Within r²SCAN, In3AgSc4 (P4/mmm) is found to have a G of 36 GPa and a Young's modulus of elasticity of 93 GPa.

Tl3NaSe4 (P2/c) was studied in r2SCAN+rVV10, where its G equals 16 GPa and its Young's modulus of elasticity equals 43 GPa.

HgPd23Sb12Te12 (R3) was studied in r²SCAN, where its G equals 26 GPa and its Young's modulus of elasticity equals 72 GPa.

Within r2SCAN+rVV10, La2Si3O9 (P6_3/m) is found to have a G of 32 GPa and a Young's modulus of elasticity of 83 GPa.

BeZr2Si (Amm2) was studied in r²SCAN, where its G equals 99 GPa and its Young's modulus of elasticity equals 240 GPa.

Within r²SCAN, Cd2Au4Na (I4/mmm) is found to have a G of 26 GPa and a Young's modulus of elasticity of 71 GPa.

In8AgAs7S32 (P1) was studied in r2SCAN+rVV10, where its G equals 11 GPa and its Young's modulus of elasticity equals 28 GPa.

Al7Gd8SiO24 (P-1) was studied in r²SCAN, where its G equals 122 GPa and its Young's modulus of elasticity equals 305 GPa.

Ga3O3N (Ima2) was studied in r²SCAN, where its G equals 99 GPa and its Young's modulus of elasticity equals 258 GPa.

Within r2SCAN+rVV10, MoCd8Hg3Te12 (P1) is found to have a G of 9 GPa and a Young's modulus of elasticity of 26 GPa.

W7Ti (P4/mmm) was studied in r2SCAN+rVV10, where its G equals 137 GPa and its Young's modulus of elasticity equals 357 GPa.

Within GGA-PBEsol, Fe7Ge3 (R-3m) is found to have a G of 99 GPa and a Young's modulus of elasticity of 258 GPa.